We ran SevenNet-0 (machine-learned potential) on SrCu₃Zn₂ (#191) and found that its bulk modulus is 66 GPa.